r²SCAN gives interstitial oxygen near the interface between amorphous HfO2 and the underlying amorphous Al2O3 (4.9 Å into the amorphous Al2O3 from interface 1, bonded to 2 Al + 1 O at charge 0, bonded to 3 Al at charge -2, Fermi level at the VBM of amorphous HfO2, against O2 molecules) (remark: one site in one model; not converged with the cell's size; not checked against measurements) a formation energy (charge 0) of 0.94 eV.
rev-vdW-DF2 predicts that the band of the antisymmetric stretch of H bonded to B and Ge (mixed with the symmetric stretch of H bonded to B and Ge; one mode per cell) at the reacting site after the step B2H6(g) → BH3* + BH3(g) (at the two atoms of one dimer (bare Ge and bare Ge)) on otherwise hydrogen-saturated 2×1 germanium (001) surface (2.6 nm² cell) (remark: the product may have lower forms) has a harmonic wavenumber of 1565 cm-1.
HSE06 gives Be on C's site next to S on C's site in C (space group Fd-3m) (charge -1, spin 1/2, about Cs symmetry) a net spin on all the Be atoms of 0.01 electrons, a net spin on all the C atoms of 0.71 electrons and a net spin on all the S atoms of 0.28 electrons.
HISS gives Au on Hf's site in HfZrO4 (space group Pc) (net spin 0 μB at charge -1 and 1 μB at charge -2) (remark: the host also self-traps holes; such barriers missed their lab check, and real ones can be far lower) a classical capture barrier from the configuration-coordinate curves (hole capture at charge -2) of 0.96 eV and a Marcus capture barrier (hole capture at charge -2) of 0.70 eV.
r²SCAN on HSE06 geometries gives fluorine at an interstitial site paired with a chlorine substitutional on carbon in 4H-silicon carbide (4H polytype, charge +1, spin 1/2, on the hexagonal site of C, about C1 symmetry, nucleus: C with 4 Si at 1.84 to 1.91 Å, 1.84 Å from the atom with the most spin) (remark: in a test radical the isotropic part was over 25% off the all-electron value) an isotropic ¹³C hyperfine coupling a of 28.4 MHz and an axial ¹³C hyperfine coupling b (A∥ = a + 2b) of 1.24 MHz.
r²SCAN predicts that one additional O atom incorporated in an amorphous Ni50Ta50 matrix (in one cell, at the most stable site, with nearby atoms Ta 2.05, Ta 2.06, Ta 2.06, Ta 2.07 Å away) (remark: a learned potential made the glass) has a Bader charge of O of -1.33 e, a rough partial volume of O of 6.8 Å³ and a largest displacement of a host atom (one of Ta) of 0.27 Å.
HSE06 ΔSCF on r²SCAN geometries gives B on N's site in BN (space group F-43m) (charge +4, atom: B with 3 N at 1.57 to 1.58 Å and 4 B at 1.87 to 2.06 Å, part of the defect) (remark: such values missed their lab check, which had only other elements) a core-level B 1s binding-energy shift (relative to the perfect crystal) of 4.11 eV.
r²SCAN predicts that In_P at the P core of the 90° Shockley partial dislocation in indium phosphide (space group F-43m) (Burgers vector 1/6⟨112⟩, line along ⟨110⟩, glide plane (111), core structure: glide set, with the double-period reconstruction, one defect per 16.7 Å of line) has a distance from In to its nearest atom (at the core, charge 0) of 2.55 Å, a Löwdin charge of In (at the core, charge 0) of 0.03 e, a distance of its best site from the core's centre (charge 0) of 1.3 Å and an excess Voronoi volume of its best site in the clean core (charge 0) of -5.8 %.
transition-state theory with Eckart tunneling on PW6B95-D3(BJ)//ωB97X-D3(BJ) predicts that the gas-phase ligand exchange Si(CH3)3[N(CH3)2] + GeH4 ⟶ SiH(CH3)3 + GeH3N(CH3)2 (remark: not checked against measurements) has a log10 of the rate constant in cm³ molecule⁻¹ s⁻¹ (100 °C, high-pressure limit) of -38.1, a log10 of the rate constant in cm³ molecule⁻¹ s⁻¹ (200 °C, high-pressure limit) of -33.2, a log10 of the rate constant in cm³ molecule⁻¹ s⁻¹ (300 °C, high-pressure limit) of -29.9 and a log10 of the rate constant in cm³ molecule⁻¹ s⁻¹ (400 °C, high-pressure limit) of -27.6.
RPBE on r²SCAN geometries predicts that an indium substitutional on silicon in molybdenum disilicide (space group I4/mmm) (remark: not checked against measurements; may not be converged with the cell's size) has a solution energy (against bulk In and bulk Si) of 2.36 eV.
r²SCAN+rVV10 gives the reaction O-H* + O-La(OH)2* → (O)2La(OH)* + H2O (condensation; following O-H* + LaCp3 → O-La(C5H5)2* + CpH and then O-La(C5H5)2* + H2O → O-La(C5H5)(OH)* + CpH and then O-La(C5H5)(OH)* + H2O → O-La(OH)2* + CpH; the grafted La is bonded to one O and two OH of the surface) on hydroxylated hexagonal La2O3(0001), with 10.0 OH per nm² (1.20 nm² cell) a H-O distance at the transition state (a bond that the reaction forms) of 1.08 Å, a O-H distance at the transition state (a bond that the reaction breaks) of 1.42 Å, a La-O distance at the transition state (a bond that the reaction breaks, shorter of two) of 2.61 Å, a La-O distance at the transition state (a bond that the reaction breaks, longer of two) of 4.04 Å and a lower bound on the transition state's imaginary frequency of 57 cm-1.
r²SCAN+rVV10 gives HfO2 with the monoclinic P21/c structure and dual cation substitution by Mg (6.25%) and Nb (12.5%) (stress-free, one quasi-random Hf26Nb4Mg2O64 cell) an effective coordination number of Nb of 6.2, a mean bond length of Nb of 2.027 Å, an effective coordination number of Hf of 6.7, a mean bond length of Hf of 2.121 Å, an effective coordination number of Mg of 6.4 and a mean bond length of Mg of 2.150 Å.
HSE06 on r²SCAN geometries predicts that an O atom (bonded to 2 In, 1 Ga and 1 Zn; 3.21 Å from the defect) at an O vacancy with one H 2.3 Å away (charge -1; as H on metal; the missing O was bonded to 2 In and 1 Zn; the metals nearest to the vacant site are In at 1.6 Å, In at 1.8 Å, Zn at 2.3 Å, Zn at 2.8 Å and Zn at 3.3 Å) in amorphous mixed oxide of indium, gallium and zinc in the atomic proportions 2:1:2 (remark: such values missed their lab check; a learned potential made the glass; metals trap two of the electrons, and in HSE06 such forms are almost never as stable as charge +1) has a quadrupole coupling C_Q of ¹⁷O of 3.22 MHz.
rev-vdW-DF2 gives Re_2 on hydroxylated monoclinic HfO2(-111) (2.3 terminal, 2.3 bridging OH per nm²) (lowest form found, including any reaction with the surface) (remark: the same calculation in r2SCAN+rVV10 missed its lab check; it reacts with the surface, and a lower structure may well be missing) an energy per atom relative to the bulk metal of 4.12 eV and a binding energy per atom against free atoms (positive if bound) of 3.96 eV.
LAK on r²SCAN geometries gives an O atom (bonded to 4 Zn; 2.97 Å from the defect) at an O vacancy holding one H (charge -1; as H on metal; the missing O was bonded to 4 Zn; nearest metals Zn at 1.6 Å, Zn at 1.7 Å, Zn at 1.7 Å, Zn at 2.2 Å and Zn at 3.5 Å) in amorphous Ga-Zn mixed oxide with a molar Ga-to-Zn ratio of 1:5 (remark: such values missed their lab check; a learned potential made the glass; metals trap two of the electrons, and in HSE06 such forms are almost never as stable as charge +1) a quadrupole coupling C_Q of ¹⁷O of -1.74 MHz.
r²SCAN predicts that an H atom (neighbours In at 1.84 Å (which has 5 O), In at 1.99 Å (5 O); nearest O at 2.46 and 2.52 Å) at an O vacancy holding one H (charge -1; as H on metal; the missing O was bonded to 1 In and 2 Ga; nearest metals Ga at 1.6 Å, Ga at 1.6 Å, In at 2.3 Å, In at 3.4 Å and Ga at 3.6 Å) in amorphous In-Ga oxide (In:Ga = 1:1) (remark: such values missed their lab check, which had only other elements; a learned potential made the glass; metals trap two of the electrons, and in HSE06 such forms are almost never as stable as charge +1) has a quadrupole coupling C_Q of ²H of 0.042 MHz and a field-gradient asymmetry η of 0.51.